Calculated properties

pristine NiSi(010) in the Pnma setting with b as the smallest lattice parameter, surface Si atom (bonded to 4 Ni and Si, and to F of the adsorbate; 0.1 Å above the adsorbate-free surface's top heavy atom; one of 2 alike) beside intact adsorbed MoF6, surface coverage 0.89 nm⁻²
functional: r2SCAN+rVV10
remark: the thin slab distorts; the surface is metastable, as it has a lower form; partly dissociated, with a bond stretched by over 18%; at best metastable, as a reacted form is lower
smallest bonded Si–Ni distance: 2.25 Å
maximum Si–Ni bond length: 2.39 Å
d(Si–Si): 2.49 Å
bond length between surface Si and adsorbate F: 1.67 Å